AlB2-type HfB2 [P6/mmm], at 5 GPa by PET-OMAD-S (machine-learned potential) (remark: without LO-TO splitting) => highest-frequency Γ mode without LO–TO splitting 786 cm-1
ZnMgO<sub>2</sub> [R-3m] by DFT (PBEsol) (remark: without LO-TO splitting) => highest-frequency Γ mode without LO–TO splitting 535 cm-1
PbSnSe2 [R-3m] by PET-OMAD-S (machine-learned potential) (remark: without LO-TO splitting) => highest-frequency Γ mode without LO–TO splitting 137 cm-1
antifluorite dirubidium sulfide [Fm-3m], (110)-plane biaxial strain: +1.2% by DFT (PBEsol) (remark: without LO-TO splitting) => highest-frequency Γ mode without LO–TO splitting 147 cm-1
In<sub>3</sub>ScN<sub>4</sub> [P3m1] by DFT (PBEsol) (remark: without LO-TO splitting) => highest-frequency Γ mode without LO–TO splitting 615 cm-1
BaCuAs [P-6m2] by DFT (PBEsol) (remark: without LO-TO splitting) => highest-frequency Γ mode without LO–TO splitting 192 cm-1
AlInPSb [P3m1] by PET-OMAD-S (machine-learned potential) (remark: without LO-TO splitting) => highest-frequency Γ mode without LO–TO splitting 348 cm-1
BAl<sub>3</sub>As<sub>4</sub> [R3m] by PET-OMAD-S (machine-learned potential) (remark: without LO-TO splitting) => highest-frequency Γ mode without LO–TO splitting 619 cm-1